Ca3MnO4 in C2/m, (010) surface, 5.0 Å film / PBE+U / vacuum work function: 1.25 eV
half-Heusler YPtBi, (1 1 0) surface plane, 7.2 Å thick film / DFT-PBEsol / vacuum work function: 3.76 eV
trigonal CuAgInSn in P3m1, (11-20) surface plane, 8.5 Å thick film / DFT-PBEsol / vacuum work function: 4.30 eV
Ag in Fm-3m, (111) surface, 9.4 Å film / DFT-PBE / vacuum work function: 4.46 eV [experimental value: work function = 4.5 eV (single crystal, (111) face, 298 K, UPS secondary electron cutoff)]
bcc Fe in Im-3m, (1 1 1) surface plane, 9.8 Å thick film / PW91 / vacuum work function: 3.43 eV [experimental value: work function = 4.81 eV (bcc, single crystal, (111) face, photoemission)]
TaSe2, point defect Sb_Ta in a sheet, doped with 8.33% antimony / DFT-PBEsol / vacuum work function: 5.48 eV
rhombohedral NaMoO2 in R-3m, (11-20) surface plane, 8.5 Å thick film / DFT-PBEsol / vacuum work function: 2.44 eV
B2 PdAl in Pm-3m, (110) surface, 12.9 Å film / DFT-PBE / vacuum work function: 4.75 eV
monoclinic Fe5Ni2 in C2/m, (1 0 0) surface plane, 12.2 Å thick film / DFT-PBE / vacuum work function: 4.23 eV
IrNiGaBi in Pmn21, (100) surface, 3.9 Å film / DFT-PBEsol / vacuum work function: 4.04 eV
Ni3Al4 in C2/m, (001) surface, 13.7 Å film / DFT-PBE / vacuum work function: 4.40 eV
tetragonal PtAl in P4/mmm, (1 1 0) surface plane, 9.1 Å thick film / DFT-PBEsol / vacuum work function: 4.97 eV
ZnGa2S4, point defect Al_Zn in a sheet, 1 out of 4 / r²SCAN+D4 / vacuum work function: 3.48 eV
trigonal IrPd2NiSi2 in P3m1, (11-20) surface plane, 7.9 Å thick film / DFT-PBEsol / vacuum work function: 4.91 eV
monoclinic Fe3Ni2 in C2/m, (0 0 1) surface plane, 5.5 Å thick film / DFT-PBE / vacuum work function: 4.59 eV
trigonal CdNiO2 in P3m1, (11-20) surface plane, 4.9 Å thick film / DFT (LDA) / vacuum work function: 4.85 eV
orthorhombic Ta2NbCN2 in Amm2, (0 1 0) surface plane, 9.1 Å thick film / BLYP / vacuum work function: 3.83 eV
tetragonal Ti2CoAl3 in P4mm, (1 1 0) surface plane, 8.2 Å thick film / DFT-PBE / vacuum work function: 3.85 eV
CuAl2-type Ta2Ni in I4/mcm, (1 0 1) surface plane, 5.8 Å thick film / DFT-PBE / vacuum work function: 4.16 eV
orthorhombic CoWP in Pnma, (0 1 0) surface plane, 5.6 Å thick film / DFT (LDA) / vacuum work function: 4.97 eV
Ti2S2Se in P-3m1, sheet, 1 layer / DFT (LDA) / vacuum work function: 4.94 eV
rhombohedral Ni3S2 in R32, (0001) surface plane, 9.3 Å thick film / DFT-r2SCAN / vacuum work function: 5.33 eV
Li2AgSn in Fm-3m, (110) surface, 9.2 Å film / DFT-PBE / vacuum work function: 3.56 eV
SiC in P63/mmc, (10-10) surface, 5.0 Å film / DFT-PBEsol (remark: doubtful) / vacuum work function: 5.84 eV [experimental value: SiC (4H, P63mc): work function = 4.5 eV]
B2 CoFe, (1 1 0) surface plane, 5.9 Å thick film / DFT-PBEsol / vacuum work function: 5.02 eV
tetragonal Fe4Ni in I4/m, (1 1 0) surface plane, 13.3 Å thick film / DFT-r2SCAN / vacuum work function: 3.95 eV
NbCrGe in P-62m, (10-10) surface, 17.4 Å film / revPBE (remark: doubtful) / vacuum work function: 3.89 eV
orthorhombic MnAs in Pnma, (1 0 0) surface plane, 10.8 Å thick film / DFT-PBEsol / vacuum work function: 4.87 eV
CoNi2, (0001) thin film, roughly 12 Å in thickness, corresponding to a {111} face of the cubic parent / optB88-vdW / vacuum work function: 4.91 eV
CsCl-type RuAl, (1 1 0) surface plane, 10.6 Å thick film / DFT-PBE / vacuum work function: 4.73 eV
Cu, (001) thin film, ≈7 Å thick, Cu → Al substitution at the outermost Cu sites / PBE+D3(BJ) / vacuum work function: 4.47 eV
tetragonal RuCuAg in I4mm, (1 0 0) surface plane, 3.9 Å thick film / DFT-PBEsol / vacuum work function: 4.38 eV